DFT (PBEsol) gives Ba2CaSe3 (#164) an elastic constant C13 of 31.87 GPa, an elastic constant C33 of 69.69 GPa, an elastic constant C44 of 33.98 GPa, a Poisson's ratio from the Hill-averaged bulk and shear moduli of 0.260, a longitudinal wave speed cL in a polycrystal of 3.983 km s⁻¹ and a speed of sound (shear waves, polycrystal) of 2.267 km s⁻¹.
DFT (PBEsol) gives CrFe5Al2 (#139) an elastic constant C13 of 179.8 GPa, an elastic constant C33 of 316.3 GPa, an elastic constant C44 of 158.2 GPa, a largest on-site spin moment of 2.271 Bohr magnetons, a Poisson's ratio from the Hill-averaged bulk and shear moduli of 0.277 and a longitudinal wave speed cL in a polycrystal of 7.192 km s⁻¹.
r2SCAN meta-GGA gives Mg2Fe3Ga (R-3m) an elastic constant C13 of 52.34 GPa, an elastic constant C33 of 180.7 GPa, an elastic constant C44 of 57.73 GPa, a largest on-site spin moment of 2.709 Bohr magnetons, a Poisson's ratio from the Hill-averaged bulk and shear moduli of 0.273 and a longitudinal wave speed cL in a polycrystal of 5.565 km s⁻¹.
r2SCAN meta-GGA predicts that D022 VAl3 has an elastic constant C13 of 52.87 GPa, an elastic constant C33 of 287.4 GPa, an elastic constant C44 of 116.2 GPa, a Poisson's ratio from the Hill-averaged bulk and shear moduli of 0.172, a longitudinal wave speed cL in a polycrystal of 8.615 km s⁻¹ and a speed of sound (shear waves, polycrystal) of 5.421 km s⁻¹.